Computed values

At the r²SCAN+rVV10 level, a surface Ru atom (bonded to 9 Ru, and to N of the adsorbate; 0.1 Å above the adsorbate-free surface's top heavy atom) beside intact adsorbed Hf(NEtMe)4 on clean Ru(0001) surface (at a coverage of 0.63/nm²) shows a lower end of the Ru–Ru bond-length range of 2.65 Å, a max. Ru-Ru bond distance of 2.88 Å and a surface–adsorbate Ru–N bond length of 2.22 Å.